Simulation summary

HSE run on near-interface N_O in an a-Al₂O₃/a-InGa₃Zn₂O₈ stack, mixed Al/Ga/Zn coordination (1/1/1), 0.2 Å inside a-InGa₃Zn₂O₈ from interface 1 (remark: one site in one model; a metastable level; the glass itself may hold the carrier; not converged with the cell's size; this method missed its lab check) finished: transition level above valence band of amorphous InGa3Zn2O8 (+1/0) = 2.17 eV, transition level below conduction band of amorphous InGa3Zn2O8 (+1/0) = 0.69 eV, transition level above valence band of amorphous Al2O3 (+1/0) = 1.91 eV, transition level below conduction band of amorphous Al2O3 (+1/0) = 3.53 eV
HISS run on V_O + N near the interface of a-HfO₂ on a-InGa₃Zn₂O₈, depth in a-HfO₂ = 2.0 Å, relative to interface 1 (remark: one site in one model; a metastable level in HSE06; the defect moves or rebonds away from this site; includes a wider rearrangement of the stack; the same calculation in HSE06 missed its lab check) finished: transition level above valence band of amorphous InGa3Zn2O8 (+4/+3) = 3.65 eV